[r²SCAN] ZnNbF6 (R-3), neutral F interstitial, 32-atom cell, from the pure elements: defect formation energy = -4.12 eV
[PET-OMat-S (machine-learned potential)] tetragonal AlGaMn (P42/mmc, No. 131), neutral Mn vacancy, 24-atom simulation cell, with respect to the elemental phases: defect formation energy = 1.31 eV
[HSE] monoclinic Al5As6Ga (P2, No. 3), neutral As vacancy (next to 3 Al and 1 Ga), 24-atom simulation cell, with respect to the elemental phases (remark: doubtful: it includes the strain energy of another functional's geometry): defect formation energy = 4.32 eV
[r²SCAN+SOC] Y3O (P6322), neutral O interstitial, 24-atom cell, Y-rich: defect formation energy = -0.09 eV